{"formula": "Ag3PS4", "sg": "Pmn21", "case": "Pd on Ag's site", "xc": "r²SCAN, against HSE06's band edges", "donor level below the CBM [eV]": 1.75, "depth of the defect's deepest level from the nearer band edge [eV]": 0.95, "acceptor ionization energy [eV]": 1.29, "classical capture barrier [eV]": 0.76, "acceptor-related photoluminescence band maximum ħω_max [eV]": 0.98}